Simulation summary

When a sheet of Hf2PtSe4Te2 [Cm, monoclinic] (2L) is calculated with HISS (remark: doubtful), the IP is 5.4 eV.
We ran PBEsol on Ba4InGa3Bi4 [P3m1, trigonal] (remark: doubtful: the gap is so narrow that the bands may be inverted) and found that its hole effective mass (harmonic mean over directions) is 0.284 mₑ.
When strontium zinc tungstate(100) surface [I4/m, tetragonal] (slab thickness = 11.1 Å) is calculated with r²SCAN, the electron affinity χ is 3.1 eV.
We ran r²SCAN on Pd3Ag5 [Cmmm, orthorhombic] and found that its unit-cell edge length a is 7.908 Å, its unit cell dimension b is 8.133 Å and its lattice parameter c is 4.055 Å.
We ran PBEsol on Al substituting for Co in Co2AuTe4 [I41/amd] (1 in 8) and found that its density of states within about 0.4 eV of the Fermi energy is 0.466 states/eV per atom.
We ran SCAN on a sheet of BiSbTe3 and found that its calculated largest spacing between adjacent energy levels near the Fermi level is 0.854 eV and its calculated E_LUMO − E_HOMO is 0.854 eV.
When the Zn_{Au} defect in LaYAuSi3 [Fmmm, orthorhombic] (substitution level 1/4) is calculated with PBEsol, the substitution energy E_sub is 0.9 eV.
We ran PET-OMAD-S (machine-learned potential) on the V_{Sn}[0] defect (site 1 of 4) in MgLa2Sn9 [P4/mmm, tetragonal] (24-site supercell, all Δμ = 0 relative to the elemental phases) and found that its ΔE_f is 0.5 eV.
When the Si_{Ga} defect in Ir2ZnGa [Fm-3m, cubic] (substitution level 1/8) is calculated with r²SCAN, the unit-cell edge length a is 6.006 Å, the mean distance between the dopant and its 8 nearest neighbours is 2.542 Å and the lattice volume change on a per-atom basis is -0.553 %.
When the V_{Pt}[0] defect (site 2 of 5) in Mg3Pt12Ag [P4/mmm, tetragonal] (32-site supercell, all Δμ = 0 relative to the elemental phases) is calculated with OFR2 (remark: doubtful: it includes the strain energy of another functional's geometry), the ΔE_f is 1.3 eV.
When the As_{Sn}[0] defect in Y10Sn3As3 [P-62m, hexagonal] (supercell size: 32 atoms) is calculated with PBEsol, the density of states within about 0.4 eV of the Fermi energy is 0.746 states/eV per atom.
We ran HSE06 on NbWS3Se [P3m1, trigonal] and found that its density of states within about 0.4 eV of the Fermi energy is 0.322 states/eV per atom.
When the V_{Zn}[0] defect (5-fold site) in Sr2Pd4Zn3Al [P-4m2, tetragonal] (30-site supercell, all Δμ = 0 relative to the elemental phases) is calculated with HSE06 (remark: doubtful: it includes the strain energy of another functional's geometry), the ΔE_f is 1.2 eV.
When the (110) surface of AgMnBr3 [C2/m] (11.5 Å film) is calculated with PBEsol, the IP is 6.1 eV.
We ran PBEsol on K2CdGeO4(100) surface [I-4, tetragonal] (slab thickness = 5.9 Å) and found that its IP is 4.3 eV.
When MnPdNi4 [P4mm, tetragonal] is calculated with MACE-MPA-0 (machine-learned potential), the single-crystal elastic constant C44 is 111.7 GPa, the VRH Poisson's ratio is 0.320, the longitudinal sound velocity v_l (polycrystalline) is 5.330 km s⁻¹, the S-wave velocity of the polycrystalline material is 2.744 km s⁻¹ and the Debye temperature derived from elastic moduli is 397.9 K.